Computed values

CaLaBi6 (space group P4/mmm), neutral vacant Bi site (next to 8 Bi, 2 Ca and 2 La), 32-atom cell, from the pure elements | r²SCAN (remark: doubtful) | defect formation energy 0.21 eV
In7P4As3 (space group Cm), neutral vacant In site (site 1 of 7), 42-atom cell, from the pure elements | SevenNet-0 (machine-learned potential) | defect formation energy 2.05 eV
Fr2PtTe2 (space group Immm), neutral vacant Fr site, 35-atom cell, from the pure elements | r2SCAN+rVV10 | defect formation energy 2.38 eV
MnSe (manganese selenide) (space group I-4m2), neutral vacant Se site, 32-atom cell, Se-rich | HSE06 (remark: doubtful: it includes the strain energy of another functional's geometry) | defect formation energy 2.58 eV
Ti5Al2CN2 (space group R-3m), neutral vacant C site, 40-atom cell, from the pure elements | PBEsol | defect formation energy 3.01 eV
CaRh2Ge2 (space group P4/nmm), neutral Ca vacancy, 30-atom cell, from the pure elements | vdW-DF2 (remark: doubtful: it includes the strain energy of another functional's geometry) | defect formation energy 2.42 eV
Li3TaSSe3 (space group R3m), neutral interstitial F, 32-atom cell, from the pure elements | PBEsol | defect formation energy -2.02 eV
NbCoP (space group P31m), neutral vacant P site (9-fold site), 27-atom cell, from the pure elements | MS-PBEl (remark: doubtful: it includes the strain energy of another functional's geometry) | defect formation energy 2.44 eV
PtCu2Al (space group I-4m2), neutral Cu on the Pt site, 32-atom cell, from the pure elements | r²SCAN | defect formation energy 1.35 eV
Ga3Al3PAs5 (space group Pmm2), neutral vacant Ga site (next to 3 As and 1 P), 24-atom cell, from the pure elements | PET-OMat-S (machine-learned potential) | defect formation energy 3.60 eV
ScPd5In2 (space group I4/mmm), neutral N interstitial, 32-atom cell, from the pure elements | SCAN+rVV10 (remark: doubtful: it includes the strain energy of another functional's geometry) | defect formation energy 0.72 eV
Ba8RhPt3 (space group R-3m), neutral interstitial O, 24-atom cell, from the pure elements | MACE-MPA-0 (machine-learned potential) | defect formation energy -3.85 eV
BaMg2P2 (space group I4/mmm), neutral vacant Mg site, 45-atom cell, from the pure elements | r²SCAN | defect formation energy 3.44 eV
Nb7Mo (space group P4/mmm), neutral Mo on the Nb site (site 2 of 4), 32-atom cell, Nb-rich | r²SCAN | defect formation energy 0.07 eV
RuFeTe4 (space group P2/m), neutral vacant Fe site, 24-atom cell, from the pure elements | SevenNet-0 (machine-learned potential) | defect formation energy 0.34 eV
Nb2MoAl3N6 (space group P3m1), neutral vacant N site (next to 1 Mo and 3 Nb), 48-atom cell, from the pure elements | OFR2 (remark: doubtful: it includes the strain energy of another functional's geometry) | defect formation energy 1.26 eV